Computed values

Nb₂MoAl in P4₂/mmc / PET-MAD-S 1.6 (machine-learned potential) / E_form: -0.19 eV per atom
ordered Mg₀.₅Cd₀.₅Pd₂Ga in P4/mmm / GGA-PBEsol / E_form: -0.60 eV per atom
Pb₄CdSe₅ in I4/mmm / TM (remark: doubtful: it includes the strain energy of another functional's geometry) / E_form: -0.53 eV per atom
Sc₄HfTaCo₆ in I4/mmm / HSE06 hybrid DFT / E_form: -0.49 eV per atom
VMoMnGe in F4̄3m / GGA-PBEsol (remark: not the ground state) / E_form: -0.12 eV per atom
MnCo₂Se₄ in C2/m / r2SCAN meta-GGA / E_form: -0.46 eV per atom
Sc₂OsCu in P4/mmm / r2SCAN meta-GGA / E_form: -0.44 eV per atom
Co₃CuInBi in P3m1 / RPA@PBEsol (remark: doubtful: it includes the strain energy of another functional's geometry) / E_form: 0.32 eV per atom
Zr₅Ni₂Pd in P4̄m2 / SevenNet-0 (machine-learned potential) / E_form: -0.20 eV per atom
Mn₂IrCo₂NiAl₂ in Imma / r2SCAN meta-GGA (remark: doubtful: it includes the strain energy of another functional's geometry) / E_form: -0.53 eV per atom
In3Ga3AsP5 in Pm / HSE06 hybrid DFT / E_form: -0.33 eV per atom
Cr₂MoCo₅ in Cmmm / SOGGA / E_form: 0.06 eV per atom
TiTaCo₄Pt₂ in Pmm2 / DFT-LDA (remark: doubtful) / E_form: -0.49 eV per atom
LaRu12B6 in R-3m / r2SCAN+SOC / E_form: -0.27 eV per atom
Ga₄NP₂As in Cm / PET-OMat-S (machine-learned potential) / E_form: -0.29 eV per atom
YTeSe₂O in P4/nmm / mBEEF (remark: doubtful: it includes the strain energy of another functional's geometry) / E_form: -1.66 eV per atom